First-principles data

LDA on r2SCAN+rVV10 geometries gives a free-standing (-111) slab of monoclinic (P21/c) ZrO2 with 6 cation layers (bare, doped with 2 In for Zr and 1 O vacancy per 44 Å² cell, dopants in the outermost cation layer) (remark: not checked against measurements) a solution energy (taking up bixbyite In2O3 and giving off monoclinic ZrO2) of 0.148 eV per In and a change on doping in the vacuum-level step (face near the dopants minus far face) of -0.43 eV.

rev-vdW-DF2 gives atomic F on the Si/Ti-terminated C54-TiSi2(131) surface (axes a < b < c, the most weakly bound atom of an adsorbed layer of 5.4 F atoms/nm² (4 per cell), with the others left on the surface, most stable site) a largest displacement of a host atom (in the cell, from all its F atoms together) of 0.48 Å and a strain energy of the host lattice (in the cell, from all its F atoms together) of 0.70 eV.

HSE predicts that a zinc dopant on a gallium site adjacent to a fluorine dopant on an oxygen site in β-Ga2O3 (#12) (charge +1, spin 1/2, on the Ga site with 4 O at a mean 1.84 Å and the O site with 3 Ga at a mean 1.91 Å, about C1 symmetry, nucleus: Ga with 6 O at 1.92 to 2.07 Å, 2.03 Å from the atom with the most spin) has a net spin on the atom (in its Voronoi cell) of -0.005 electrons, a net s spin on the atom (in its PAW sphere) of -0.003 electrons and a net p spin on the atom (in its PAW sphere) of -0.005 electrons.

r²SCAN gives hydrogen interstitial (H_i) in amorphous In-Ga oxide with In:Ga = 1:1 (180-atom sample no. 8, Fermi level at the conduction band minimum, against ½H2) (remark: a learned potential made the glass; the activation energy is too high, to judge by measurements) a lowest formation energy plus long-range migration barrier (charge +1) of 0.26 eV.

r2SCAN+rVV10 predicts that the etch step *RhBr2 + *Br → RhBr3(g) (the Rh is an adatom, and takes Br from the terrace) on Rh(111) bearing 4.0 terrace Br per nm² (0.99 nm² cell) (remark: not checked against measurements; r2SCAN+rVV10's magnetism here may be an artefact; the open-shell product is less sure) has a desorption energy of the gaseous product of 5.41 eV.

rev-vdW-DF2 predicts that an ordered monolayer of the carboxylic acid C7HF5O2 (R-COOH → RCOO* + H*, R = pentafluorophenyl, H* on a surface anion) on (-111) face of bare monoclinic ZrO2 (3.38 molecules per nm², 3 per cell) has a mean number of bonds to the surface of 2 per molecule and a mean bond length from the molecule's O to the surface's Zr of 2.26 Å.

r²SCAN gives Al on In's site next to Si on In's site in bixbyite In2O3 (Ia-3) (charge +1, C1 symmetry, local vibrational mode: the 4th highest of 8 found about its light atoms, mainly a stretch of O-Si) (remark: the structure may be metastable in r2SCAN; the defect has a further local mode, which wasn't calculated) a share of the mode's kinetic energy (on an O 1.70 Å from the defect's Si) of 0.41, a share of the mode's kinetic energy (on the defect's Si) of 0.21, a share of the mode's kinetic energy (on an O 1.67 Å from the defect's Si) of 0.16, a share of the mode's kinetic energy (on an O 1.84 Å from the defect's Al) of 0.09, a share of the mode's kinetic energy (on an O 1.69 Å from the defect's Si) of 0.02 and an angle of the motion from a ⟨100⟩ direction (for the defect's Si) of 27 degrees.

r2SCAN+rVV10 gives monoclinic (P21/c) ZrO2 with Y on 12.5% and Si on 6.25% of cation sites and compensating vacancies on 3.12% of O sites (stress-free, one quasi-random Zr26Y4Si2O62 cell) (remark: the monoclinic phase is strongly distorted) a density of 5.498 g/cm³ and an effective polar phonon frequency of 333 cm-1.

HSE06 on r2SCAN geometries predicts that an In atom (bonded to 6 O at 2.09 to 2.35 Å) in In-Ga-Zn oxide (amorphous, 2:1:3 metal atomic ratio) (defect-free, quenched sample 7) (remark: such values missed their lab check, which had only other elements; a learned potential made the glass) has a quadrupole coupling C_Q of ¹¹⁵In of 177 MHz.

r2SCAN+rVV10 predicts that an unsupported (100) nanosheet comprising 8 cationic layers of t-Hf0.5Zr0.5O2 (P42/nmc) (indexed on a 3.6 × 3.6 × 5.2 Å cell, Hf and Zr in alternate planes, with 1 NH3 taken up on each face per 37 Å² cell) (remark: not checked against measurements; it may have no barrier to the lower form; only metastable) has a mean bond length of NH2 bound to 1 cation (at the surface) of 2.10 Å, a mean Bader charge of NH2 bound to 1 cation (at the surface) of -0.61 e, a mean bond length of O bound to 3 cations (at the surface) of 2.10 Å, a mean Bader charge of O bound to 3 cations (at the surface) of -1.31 e, a mean bond length of OH bound to 2 cations (at the surface) of 2.20 Å and a mean Bader charge of OH bound to 2 cations (at the surface) of -0.73 e.

r²SCAN predicts that the Hf atom at the Cu/Ta2N coincidence interface with Cu(111) parallel to Ta-terminated trigonal Ta2N(0001) (substituting on the most compressed Cu site, one solute atom per 0.72 nm², matched at 13:9 surface cells, rotated by 13.9°, Ta2N strained by -1.2% and -1.2%) (remark: not checked against measurements; an idealized interface, with no sites tried inside the Ta2N) has a segregation energy from a substitutional site in bulk Cu (negative if bound) of 0.27 eV.

HSE06 on r2SCAN geometries gives an In atom (bonded to 6 O; to 5 O without the defect; 2.86 Å from the defect) at interstitial H (charge -1; as a hydroxyl; nearest metals Ga at 2.5 Å, In at 2.7 Å, In at 2.9 Å, In at 2.9 Å and In at 2.9 Å) in amorphous In-Ga-Zn oxide (In:Ga:Zn = 10:1:1) (remark: such values missed their lab check, which had only other elements; a learned potential made the glass; metals trap two of the electrons, and in HSE06 such forms are almost never as stable as charge +1) a quadrupole coupling C_Q of ¹¹⁵In of -216 MHz.

r²SCAN gives an O atom (bonded to 3 In; 3.91 Å from the defect) at an O vacancy holding one H (charge -1; as H on metal; the missing O was bonded to 2 In and 2 Zn; nearest metals Zn at 1.7 Å, In at 2.2 Å, Zn at 2.3 Å, In at 2.6 Å and Zn at 3.7 Å) in In-Ga-Zn oxide (amorphous, 3:1:1 metal atomic ratio) (remark: such values missed their lab check; a learned potential made the glass; it may ionize in a larger cell; metals trap two of the electrons, and in HSE06 such forms are almost never as stable as charge +1) a quadrupole coupling C_Q of ¹⁷O of 4.31 MHz and a field-gradient asymmetry η of 0.48.

GGA-PBEsol gives diffusion of the pair of substitutional Nb and a vacancy on Ni sites along the Σ3 (111)[1-10] symmetric tilt grain boundary in CsCl-type NiAl (remark: not checked against measurements; the defect's lowest form includes an antisite, and might come apart; a lower path may exist) a migration barrier (along [1-10]) of 2.75 eV, a migration barrier (along [11-2]) of 2.75 eV, a migration barrier in the easiest direction minus the bulk's of 0.14 eV and a migration barrier in the easiest direction minus the bulk's, plus the segregation energy of -1.14 eV.

r2SCAN+rVV10 gives substitutional Ni–S vacancy complex, with Ni at the Mo site, in freestanding monolayer 2H-MoS2 (remark: such values missed their lab check) a transition level above valence band (+1/0) of 0.18 eV, a transition level below conduction band (+1/0) of 1.59 eV, a transition level relative to the vacuum level (+1/0) of -5.98 eV, a transition level above valence band (0/-1) of 1.38 eV, a transition level below conduction band (0/-1) of 0.39 eV and a transition level relative to the vacuum level (0/-1) of -4.78 eV.

r2SCAN+rVV10 gives Zn/Zr co-substituted wurtzite GaN with cation-site fractions of 8.33% Zn and 8.33% Zr ((0001) film at +2% biaxial strain, one quasi-random Ga40Zn4Zr4N48 cell) (remark: not checked against measurements) an electromechanical coupling kt² of 5.8 %.

r²SCAN predicts that an interstitial hydrogen atom adjacent to a zirconium dopant on a scandium site in cubic Sc2O3 (#206) (charge 0, C1 symmetry, local vibrational mode: the 2nd highest of 3) has a harmonic wavenumber of 1277 cm-1, a harmonic wavenumber (80-site cell, one k-point) of 1323 cm-1 and a harmonic wavenumber (D in place of the defect's H) of 919 cm-1.

PBEsol on r2SCAN geometries predicts that a potassium dopant on a zirconium site in ZrN (#225) (rich limits set by the pure elements or spontaneous vacancies, ignoring other compounds) (remark: not checked against measurements) has a solution energy (Zr-rich, K from bulk K) of 4.30 eV and a solution energy (N-rich, K from bulk K) of 1.32 eV.

PBEsol on HSE06 geometries gives a vacancy on the oxygen sublattice adjacent to a hafnium dopant on a lanthanum site in hexagonal La2O3 (charge -2, spin 3/2, on the O site with 4 La at a mean 2.39 Å, about C3v symmetry, nucleus: O with 4 La at 2.35 to 2.48 Å, 5.89 Å from the atom with the most spin) (remark: the ground state is unsure) an isotropic ¹⁷O hyperfine coupling a of -1.83 MHz, an axial ¹⁷O hyperfine coupling b (A∥ = a + 2b) of -0.16 MHz, a quadrupole coupling eQVzz/h of ¹⁷O of -0.74 MHz and a net spin on the atom (in its Voronoi cell) of 0.006 electrons.

RPBE at r2SCAN's lattice gives a vacancy on the aluminum sublattice adjacent to a nitrogen dopant on an oxygen site in corundum (Al2O3) (charge -1, C1 symmetry) a bond length N-O (at the defect) of 1.446 Å.

r²SCAN gives BAs (#216) (under a constant hydrostatic tension of 2 GPa, in shear on (111) along [11-2], other stresses relaxed, stress and strain counted from the hydrostatic state) a strain enthalpy (at 1.4% shear strain) of 1.0 meV/atom, a strain enthalpy (at 3.5% shear strain) of 6.2 meV/atom, a strain enthalpy (at 7% shear strain) of 24.3 meV/atom, a strain enthalpy (at 10.5% shear strain) of 52.9 meV/atom, a strain enthalpy (at 14% shear strain) of 90.7 meV/atom and a strain enthalpy (at 17.5% shear strain) of 135.8 meV/atom.

PBEsol on r2SCAN geometries gives Re migration by the vacancy mechanism in Ru2Al3 (I4/mmm) (on Ru's site, paired with a vacancy of Ru) (remark: not checked against measurements) a solute-vacancy binding energy (positive if they attract) of 0.27 eV.

RPBE on r2SCAN geometries predicts that a calcium dopant on a cobalt site in CoSi2 (#225) (remark: not checked against measurements) has a solution energy (against bulk Ca and bulk Co) of 4.73 eV.

r2SCAN ΔSCF on r2SCAN+rVV10 geometries gives a surface Cu atom (bonded to 9 Cu, and to 2 C of the adsorbate; 0.1 Å below the adsorbate-free surface's top heavy atom) beside the adsorbed product of the step C5H5* → C5H4* + H* (earlier: Cp is adsorbed alone) on clean Cu(111) surface (coverage 1.14 per nm²) (remark: its lab check passed, but had no case like this; the product may have lower forms) a core-level Cu 2p3/2 binding energy (from the Fermi level, calibrated to one measured line) of 932.82 eV, a core-level Cu 2p3/2 binding-energy shift (relative to the substrate's own line) of 0.02 eV, an initial-state part of the Cu 2p3/2 shift (relative to the substrate's own line) of 0.04 eV and a final-state (screening) part of the Cu 2p3/2 shift (relative to the substrate's own line) of -0.02 eV.